ordered Mg$_{0.5}$Zn$_{0.5}$Se [P-4m2], Si atom occupying a Mg lattice site, ordered alloy; HSE06 hybrid DFT; minimum Si–Se interatomic distance in charge state +2 2.30 Å; silicon displacement from the lattice site in the +2 charge state 0.01 Å; minimum Si–Se interatomic distance in charge state 0 2.40 Å; silicon displacement from the lattice site in the 0 charge state 1.56 Å
ordered Mg$_{0.125}$Zn$_{0.875}$Se [F-43m], Si atom occupying a Mg lattice site, ordered alloy; DD-RSH-CAM; minimum Si–Se interatomic distance in charge state +2 2.30 Å; silicon displacement from the lattice site in the +2 charge state 0.01 Å; minimum Si–Se interatomic distance in charge state 0 2.40 Å; silicon displacement from the lattice site in the 0 charge state 1.56 Å